Calculated properties

formula  case  theory  remark  E_B(Zn 2p3/2) (adsorbate-free surface E_vac = 0, calibrated to one experimental line) [eV]
bare wurtzite ZnO(10-10)  surface Zn atom (bonded to 3 O, and to O of the adsorbate; level with the adsorbate-free surface's top heavy atom; Zn-O 1.93 to 2.07 Å, Zn-adsorbate O 1.94 Å) beside reacted HCOOH (split into CHO2 (on Zn) and H (on O)), coverage 0.75 per nm²  PBEsol ΔSCF on r2SCAN+rVV10 geometries  its calibration, in a metal, may not carry over; other products may be lower  1026.67